DFT results

Formula	Space group	Theory	Result	experiment
Hf27N26	Fm-3m	r2SCAN	crystallographic density Dx 13.76 g/cm3; E_compound − E_competing phases 37 meV/atom; cohesive energy of the solid 7.44 eV/atom; density of states at the Fermi energy 0.29 per eV per atom	-
orthorhombic sodium metatantalate	Pnma	r2SCAN	crystallographic density Dx 7.15 g/cm3; cohesive energy of the solid 6.41 eV/atom	density 7.119 g/cm³ (perovskite type, X-ray cell volume)
Ba5Rh2Pd2Ge4H5F	I-4m2	PBEsol	crystallographic density Dx 6.17 g/cm3; density of states at the Fermi energy 0.34 per eV per atom	-
Sr2EuNb4O8Te	P21/m	r2SCAN	crystallographic density Dx 6.35 g/cm3; E_compound − E_competing phases 34 meV/atom; cohesive energy of the solid 6.27 eV/atom	-
KNaGdScS4	P21/m	r2SCAN	crystallographic density Dx 3.52 g/cm3; E_compound − E_competing phases 25 meV/atom; cohesive energy of the solid 4.78 eV/atom	-
Zr2Nb2Zn	P4/mmm	r2SCAN	crystallographic density Dx 7.49 g/cm3; E_compound − E_competing phases 17 meV/atom; cohesive energy of the solid 5.24 eV/atom; density of states at the Fermi energy 0.89 per eV per atom	-
Be2TeS	I-42d	r2SCAN	crystallographic density Dx 4.06 g/cm3; E_compound − E_competing phases 72 meV/atom; cohesive energy of the solid 3.98 eV/atom	-
NaSbSe2	R-3m	r²SCAN+rVV10	crystallographic density Dx 4.95 g/cm3; E_compound − E_competing phases 24 meV/atom; cohesive energy of the solid 3.06 eV/atom	NaSbSe2 (β, NaCl type, high-temperature modification, Fm-3m): density 4.68 g/cm³ (directly measured, not X-ray density)